Computed values

At the LDA level, a bilayer of WSSe (S-W-Se from the bottom) on MoSe2 in AbA AbA stacking (sites lettered from the bottom, anions in capitals, strained to a common lattice) (remark: not checked against measurements) shows a ΔE$_{tot}$ w.r.t. AbA BcB stacking of 75.64 meV per unit cell, a distance from the top atomic plane of the lower layer to the bottom atomic plane of the upper layer of 3.725 Å and an electrostatic potential difference (vacuum above minus vacuum below) of 648.0 mV.
According to optB86b-vdW, a parallel bilayer of H-MoTe2 in AbA AbA stacking (biaxial strain of +4%, stacking sequence read from the bottom up, capital letters denote anions) (remark: not checked against measurements; sensitive to the choice of valence shells) has a ΔE$_{tot}$ w.r.t. AbA BcB stacking of 109.50 meV per unit cell and a distance from the top atomic plane of the lower layer to the bottom atomic plane of the upper layer of 4.162 Å.
According to HSE06-D3(BJ) on r2SCAN+rVV10 geometries, a bilayer of H-MoSTe (S-Mo-Te from the bottom) on WSe2 in AbA CaC stacking (sites lettered from the bottom, anions in capitals, strained to a common lattice) (remark: not checked against measurements; sensitive to the layer spacing, which this method didn't relax) has a ΔE$_{tot}$ w.r.t. AbA BcB stacking of 14.61 meV per unit cell.
According to HSE06-D3(BJ) on r2SCAN+rVV10 geometries, a bilayer of WSSe (Se-W-S from the bottom) on MoSSe (Se-Mo-S from the bottom) in AbA AbA stacking (registry given bottom first, anions in caps, strained to a shared lattice constant a) (remark: not checked against measurements; sensitive to the layer spacing, which this method didn't relax) has a ΔE$_{tot}$ w.r.t. AbA BcB stacking of 122.57 meV per unit cell.
At the rev-vdW-DF2 level, AA-stacked bilayer WS$_2$ (parallel, AbA AbA) (biaxial strain of +4%, stacking sequence read from the bottom up, capital letters denote anions) (remark: not checked against measurements; sensitive to the choice of valence shells) shows a ΔE$_{tot}$ w.r.t. AbA BcB stacking of 78.77 meV per unit cell and a distance from the top atomic plane of the lower layer to the bottom atomic plane of the upper layer of 3.651 Å.
According to HSE06-D3(BJ) on r2SCAN+rVV10 geometries, a bilayer of MoSSe (Se-Mo-S from the bottom) on MoSSe (S-Mo-Se from the bottom) in AbA AbA stacking (sites lettered from the bottom, anions in capitals) (remark: not checked against measurements; sensitive to the layer spacing, which this method didn't relax) has a ΔE$_{tot}$ w.r.t. AbA BcB stacking of 122.20 meV per unit cell.
At the r2SCAN+rVV10 level, a parallel bilayer of MoS2 with its upper layer shifted 1/6 of the cell's long diagonal from AbA AbA stacking (at +4% biaxial strain, sites lettered from the bottom, anions in capitals, AbA BcB is at 1/3) (remark: not checked against measurements) shows a ΔE$_{tot}$ w.r.t. AbA BcB stacking of 50.59 meV per unit cell, a distance from the top atomic plane of the lower layer to the bottom atomic plane of the upper layer of 3.437 Å and an electrostatic potential difference (vacuum above minus vacuum below) of -10.3 mV.
At the r2SCAN+rVV10 level, a parallel bilayer of WSe2 with its upper layer shifted 1/6 of the cell's long diagonal from AbA AbA stacking (at +1% biaxial strain, sites lettered from the bottom, anions in capitals, AbA BcB is at 1/3) (remark: not checked against measurements) shows a ΔE$_{tot}$ w.r.t. AbA BcB stacking of 45.13 meV per unit cell, a distance from the top atomic plane of the lower layer to the bottom atomic plane of the upper layer of 3.620 Å and an electrostatic potential difference (vacuum above minus vacuum below) of -8.5 mV.
According to HSE06-D3(BJ) on r2SCAN+rVV10 geometries, a bilayer of WSSe (Se-W-S from the bottom) on WSSe (S-W-Se from the bottom) in AbA AbA stacking (anion positions in capital letters, lowest atomic plane first) (remark: not checked against measurements; sensitive to the layer spacing, which this method didn't relax) has a ΔE$_{tot}$ w.r.t. AbA BcB stacking of 126.21 meV per unit cell.
At the rev-vdW-DF2 level, a parallel bilayer of MoSe2 on WSe2 midway between AbA BcB and AbA CaC stacking (registry given bottom first, anions in caps, strained to a shared lattice constant a) (remark: not checked against measurements; sensitive to the choice of valence shells) shows a ΔE$_{tot}$ w.r.t. AbA BcB stacking of 17.46 meV per unit cell and a distance from the top atomic plane of the lower layer to the bottom atomic plane of the upper layer of 3.290 Å.
According to LDA, AA-stacked bilayer MoSe$_2$ (parallel, AbA AbA) (biaxial strain of +4%, stacking sequence read from the bottom up, capital letters denote anions) (remark: not checked against measurements) has a ΔE$_{tot}$ w.r.t. AbA BcB stacking of 91.84 meV per unit cell and a distance from the top atomic plane of the lower layer to the bottom atomic plane of the upper layer of 3.778 Å.
According to optB86b-vdW, an R-stacked WS$_2$(top)/MoS$_2$(bottom) bilayer in the AbA CaC registry (registry given bottom first, anions in caps, strained to a shared lattice constant a) (remark: not checked against measurements; sensitive to the choice of valence shells) has a ΔE$_{tot}$ w.r.t. AbA BcB stacking of -0.91 meV per unit cell and a distance from the top atomic plane of the lower layer to the bottom atomic plane of the upper layer of 3.054 Å.